Simulation summary

crystal  method  remark  result
In0.3125Ga0.6875As/In0.1875Al0.375Ga0.4375As on InP(001)  HSE06 with spin–orbit coupling  -  conduction band step from In0.3125Ga0.6875As to In0.1875Al0.375Ga0.4375As 0.444 eV; valence band step from In0.1875Al0.375Ga0.4375As to In0.3125Ga0.6875As 0.178 eV; computed band gap Eg of In0.3125Ga0.6875As 0.589 eV; computed band gap Eg of In0.1875Al0.375Ga0.4375As 1.21 eV
AlAs1−xSbx (x = 0.375)–Al0.75Ga0.25As0.9375Sb0.0625 heterointerface on a (001) GaAs substrate  HSE06 with spin–orbit coupling  -  conduction band step from AlAs0.625Sb0.375 to Al0.75Ga0.25As0.9375Sb0.0625 0.136 eV; valence band step from Al0.75Ga0.25As0.9375Sb0.0625 to AlAs0.625Sb0.375 0.467 eV; computed band gap Eg of AlAs0.625Sb0.375 1.18 eV; computed band gap Eg of Al0.75Ga0.25As0.9375Sb0.0625 1.79 eV
InSb–InxGa1−xSb (x = 0.8125) heterointerface on a (110) InAs0.0625Sb0.9375 substrate  HSE06 with spin–orbit coupling  a layer has next to no gap  conduction band step from InSb to In0.8125Ga0.1875Sb -0.110 eV; valence band step from In0.8125Ga0.1875Sb to InSb -0.00213 eV; computed band gap Eg of InSb 0.0969 eV; computed band gap Eg of In0.8125Ga0.1875Sb -0.0150 eV
Hg0.5Zn0.25Cd0.25Te–MgTe heterointerface on a (110) MgTe substrate  HSE06 with spin–orbit coupling  -  conduction band step from Hg0.5Zn0.25Cd0.25Te to MgTe 1.53 eV; valence band step from MgTe to Hg0.5Zn0.25Cd0.25Te 0.971 eV; computed band gap Eg of Hg0.5Zn0.25Cd0.25Te 0.508 eV; computed band gap Eg of MgTe 3.01 eV
In0.3125Ga0.6875As/GaAs0.3125P0.6875 on GaAs(001)  HSE06 with spin–orbit coupling  -  conduction band step from In0.3125Ga0.6875As to GaAs0.3125P0.6875 0.467 eV; valence band step from GaAs0.3125P0.6875 to In0.3125Ga0.6875As 0.311 eV; computed band gap Eg of In0.3125Ga0.6875As 0.878 eV; computed band gap Eg of GaAs0.3125P0.6875 1.66 eV
Si1−xGex (x = 0.15625)–Si heterointerface on a (001) Si0.5Ge0.5 substrate  HSE06 with spin–orbit coupling  -  conduction band step from Si0.84375Ge0.15625 to Si -0.127 eV; valence band step from Si to Si0.84375Ge0.15625 0.0710 eV; computed band gap Eg of Si0.84375Ge0.15625 0.849 eV; computed band gap Eg of Si 0.793 eV
MgSe1−xTex (x = 0.6875)–CdS0.3125Se0.125Te0.5625 heterointerface on a (001) MgSe0.3125Te0.6875 substrate  HSE06 with spin–orbit coupling  -  conduction band step from MgSe0.3125Te0.6875 to CdS0.3125Se0.125Te0.5625 -1.13 eV; valence band step from CdS0.3125Se0.125Te0.5625 to MgSe0.3125Te0.6875 -0.448 eV; computed band gap Eg of MgSe0.3125Te0.6875 2.81 eV; computed band gap Eg of CdS0.3125Se0.125Te0.5625 1.23 eV
ZnO–CdxZn1−xO (x = 0.25) heterointerface on a (0001) ZnO substrate  HSE06 with spin–orbit coupling  -  conduction band step from ZnO to Cd0.25Zn0.75O -0.549 eV; computed band gap Eg of ZnO 2.47 eV; computed band gap Eg of Cd0.25Zn0.75O 1.86 eV
Al0.4375Ga0.5625As0.625Sb0.375–In0.125Ga0.875As0.625Sb0.375 heterointerface on a (001) InP substrate  HSE06 with spin–orbit coupling  -  conduction band step from Al0.4375Ga0.5625As0.625Sb0.375 to In0.125Ga0.875As0.625Sb0.375 -0.475 eV; valence band step from In0.125Ga0.875As0.625Sb0.375 to Al0.4375Ga0.5625As0.625Sb0.375 -0.202 eV; computed band gap Eg of Al0.4375Ga0.5625As0.625Sb0.375 1.27 eV; computed band gap Eg of In0.125Ga0.875As0.625Sb0.375 0.596 eV
Ge0.9375Sn0.0625/GaAs0.875Sb0.125 on GaAs(110)  HSE06 with spin–orbit coupling  this method failed a lab check: barrier for electrons  conduction band step from Ge0.9375Sn0.0625 to GaAs0.875Sb0.125 0.0857 eV
In0.1875Ga0.8125As0.8125Sb0.1875–GaAs heterointerface on a (001) Al0.0625Ga0.9375As substrate  HSE06 with spin–orbit coupling  -  conduction band step from In0.1875Ga0.8125As0.8125Sb0.1875 to GaAs 0.146 eV; valence band step from GaAs to In0.1875Ga0.8125As0.8125Sb0.1875 0.347 eV; computed band gap Eg of In0.1875Ga0.8125As0.8125Sb0.1875 0.809 eV; computed band gap Eg of GaAs 1.30 eV
InxGa1−xSb (x = 0.125)–InxGa1−xSb (x = 0.25) heterointerface on a (001) GaSb substrate  HSE06 with spin–orbit coupling  -  conduction band step from In0.125Ga0.875Sb to In0.25Ga0.75Sb -0.0192 eV; valence band step from In0.25Ga0.75Sb to In0.125Ga0.875Sb -0.0341 eV; computed band gap Eg of In0.125Ga0.875Sb 0.453 eV; computed band gap Eg of In0.25Ga0.75Sb 0.400 eV
MgS1−xSex (x = 0.6875)–HgxCd1−xS (x = 0.5) heterointerface on a (001) InP substrate  HSE06 with spin–orbit coupling  -  conduction band step from MgS0.3125Se0.6875 to Hg0.5Cd0.5S -1.87 eV; valence band step from Hg0.5Cd0.5S to MgS0.3125Se0.6875 -0.623 eV; computed band gap Eg of MgS0.3125Se0.6875 3.65 eV; computed band gap Eg of Hg0.5Cd0.5S 1.16 eV
β-AlInxGa1−xO3 (x = 0.5)–β-(AlxGa1−x)2O3 (x = 0.125) heterointerface on a (−201) β-Ga2O3 substrate  a dielectric-dependent hybrid with spin–orbit coupling  -  conduction band step from β-AlIn0.5Ga0.5O3 to β-Al0.25Ga1.75O3 -0.132 eV; computed band gap Eg of β-AlIn0.5Ga0.5O3 5.13 eV; computed band gap Eg of β-Al0.25Ga1.75O3 5.25 eV
GaAs1−xSbx (x = 0.6875)–Al0.875Ga0.125As0.4375Sb0.5625 heterointerface on a (001) GaAs0.3125Sb0.6875 substrate  HSE06 with spin–orbit coupling  -  conduction band step from GaAs0.3125Sb0.6875 to Al0.875Ga0.125As0.4375Sb0.5625 0.395 eV; valence band step from Al0.875Ga0.125As0.4375Sb0.5625 to GaAs0.3125Sb0.6875 0.471 eV; computed band gap Eg of GaAs0.3125Sb0.6875 0.605 eV; computed band gap Eg of Al0.875Ga0.125As0.4375Sb0.5625 1.47 eV
ZnxCd1−xSe (x = 0.6875)–ZnxCd1−xSe (x = 0.8125) heterointerface on a (001) Zn0.75Cd0.25Se substrate  HSE06 with spin–orbit coupling  -  conduction band step from Zn0.6875Cd0.3125Se to Zn0.8125Cd0.1875Se 0.124 eV; valence band step from Zn0.8125Cd0.1875Se to Zn0.6875Cd0.3125Se 0.00907 eV; computed band gap Eg of Zn0.6875Cd0.3125Se 1.91 eV; computed band gap Eg of Zn0.8125Cd0.1875Se 2.04 eV
SrSnxTi1−xO3 (x = 0.25)–SrTiO3 heterointerface on a (001) SrTiO3 substrate  a dielectric-dependent hybrid with spin–orbit coupling  this method failed a lab check: barrier for electrons  conduction band step from SrSn0.25Ti0.75O3 to SrTiO3 -0.0691 eV
In0.0625Al0.25Ga0.6875N–AlxGa1−xN (x = 0.1875) heterointerface on a (0001) GaN substrate  HSE06 with spin–orbit coupling  -  conduction band step from In0.0625Al0.25Ga0.6875N to Al0.1875Ga0.8125N 0.0988 eV; computed band gap Eg of In0.0625Al0.25Ga0.6875N 3.47 eV; computed band gap Eg of Al0.1875Ga0.8125N 3.57 eV
YScO3–CaHfO3 heterointerface on a (001) KTaO3 substrate  a dielectric-dependent hybrid with spin–orbit coupling  this method failed a lab check: barrier for electrons  conduction band step from YScO3 to CaHfO3 -0.386 eV
Si–Si1−xGex (x = 0.5625) heterointerface on a (001) Si0.25Ge0.75 substrate  HSE06 with spin–orbit coupling  -  conduction band step from Si to Si0.4375Ge0.5625 0.501 eV; valence band step from Si0.4375Ge0.5625 to Si -0.274 eV; computed band gap Eg of Si 0.627 eV; computed band gap Eg of Si0.4375Ge0.5625 0.855 eV
ZnxCd1−xTe (x = 0.0625)–HgxCd1−xTe (x = 0.5) heterointerface on a (001) CdTe substrate  HSE06 with spin–orbit coupling  -  conduction band step from Zn0.0625Cd0.9375Te to Hg0.5Cd0.5Te -0.603 eV; valence band step from Hg0.5Cd0.5Te to Zn0.0625Cd0.9375Te -0.240 eV; computed band gap Eg of Zn0.0625Cd0.9375Te 1.27 eV; computed band gap Eg of Hg0.5Cd0.5Te 0.425 eV
AlxGa1−xSb (x = 0.125)–In0.875Al0.0625Ga0.0625As heterointerface on a (001) Al0.125Ga0.875Sb substrate  HSE06 with spin–orbit coupling  -  conduction band step from Al0.125Ga0.875Sb to In0.875Al0.0625Ga0.0625As -0.895 eV; valence band step from In0.875Al0.0625Ga0.0625As to Al0.125Ga0.875Sb 0.505 eV; computed band gap Eg of Al0.125Ga0.875Sb 0.715 eV; computed band gap Eg of In0.875Al0.0625Ga0.0625As 0.325 eV
ZnSe1−xTex (x = 0.75)–MgS1−xSex (x = 0.8125) heterointerface on a (001) ZnSe0.25Te0.75 substrate  HSE06 with spin–orbit coupling  -  conduction band step from ZnSe0.25Te0.75 to MgS0.1875Se0.8125 0.0118 eV; valence band step from MgS0.1875Se0.8125 to ZnSe0.25Te0.75 1.65 eV; computed band gap Eg of ZnSe0.25Te0.75 1.87 eV; computed band gap Eg of MgS0.1875Se0.8125 3.52 eV
InAs1−xPx (x = 0.6875)–In0.75Al0.25As0.5P0.5 heterointerface on a (001) In0.75Al0.25As substrate  HSE06 with spin–orbit coupling  -  conduction band step from InAs0.3125P0.6875 to In0.75Al0.25As0.5P0.5 0.239 eV; valence band step from In0.75Al0.25As0.5P0.5 to InAs0.3125P0.6875 0.0114 eV; computed band gap Eg of InAs0.3125P0.6875 0.960 eV; computed band gap Eg of In0.75Al0.25As0.5P0.5 1.21 eV
ZnSe–ZnS heterointerface on a (110) Zn0.4375Mg0.5625S substrate  HSE06 with spin–orbit coupling  -  conduction band step from ZnSe to ZnS -0.0546 eV; valence band step from ZnS to ZnSe 0.736 eV; computed band gap Eg of ZnSe 2.33 eV; computed band gap Eg of ZnS 3.01 eV
In0.75Al0.25As0.3125P0.125Sb0.5625–Hg0.3125Mg0.6875S0.0625Se0.125Te0.8125 heterointerface on a (110) MgSe0.1875Te0.8125 substrate  HSE06 with spin–orbit coupling  this method failed a lab check: barrier for electrons  conduction band step from In0.75Al0.25As0.3125P0.125Sb0.5625 to Hg0.3125Mg0.6875S0.0625Se0.125Te0.8125 0.498 eV
β-Al0.75Ga1.25O3/β-AlGaO3 on β-AlGaO3(010)  a dielectric-dependent hybrid with spin–orbit coupling  -  conduction band step from β-Al0.75Ga1.25O3 to β-AlGaO3 0.339 eV; computed band gap Eg of β-Al0.75Ga1.25O3 6.04 eV; computed band gap Eg of β-AlGaO3 6.41 eV
Cd0.25Mg0.75S0.875Se0.125–ZnS1−xSex (x = 0.4375) heterointerface on a (001) GaAs substrate  HSE06 with spin–orbit coupling  -  conduction band step from Cd0.25Mg0.75S0.875Se0.125 to ZnS0.5625Se0.4375 0.0168 eV; valence band step from ZnS0.5625Se0.4375 to Cd0.25Mg0.75S0.875Se0.125 -0.901 eV; computed band gap Eg of Cd0.25Mg0.75S0.875Se0.125 3.50 eV; computed band gap Eg of ZnS0.5625Se0.4375 2.62 eV
InxGa1−xSb (x = 0.875)–InxAl1−xSb (x = 0.875) heterointerface on a (001) In0.875Ga0.125Sb substrate  HSE06 with spin–orbit coupling  -  conduction band step from In0.875Ga0.125Sb to In0.875Al0.125Sb 0.200 eV; valence band step from In0.875Al0.125Sb to In0.875Ga0.125Sb 0.0527 eV; computed band gap Eg of In0.875Ga0.125Sb 0.0514 eV; computed band gap Eg of In0.875Al0.125Sb 0.304 eV
CdS1−xTex (x = 0.875)–CdS0.125Se0.1875Te0.6875 heterointerface on a (110) CdTe substrate  HSE06 with spin–orbit coupling  -  conduction band step from CdS0.125Te0.875 to CdS0.125Se0.1875Te0.6875 -0.172 eV; valence band step from CdS0.125Se0.1875Te0.6875 to CdS0.125Te0.875 0.0907 eV; computed band gap Eg of CdS0.125Te0.875 1.06 eV; computed band gap Eg of CdS0.125Se0.1875Te0.6875 0.976 eV
Zn0.3125Cd0.25Mg0.4375Se–HgxMg1−xSe (x = 0.25) heterointerface on a (001) Hg0.25Mg0.75Se substrate  HSE06 with spin–orbit coupling  -  conduction band step from Zn0.3125Cd0.25Mg0.4375Se to Hg0.25Mg0.75Se -0.280 eV; computed band gap Eg of Hg0.25Mg0.75Se 2.11 eV
PbHfO3–PbHfxTi1−xO3 (x = 0.5) heterointerface on a (001) KTaO3 substrate  a dielectric-dependent hybrid with spin–orbit coupling  this method failed a lab check: barrier for electrons  conduction band step from PbHfO3 to PbHf0.5Ti0.5O3 0.351 eV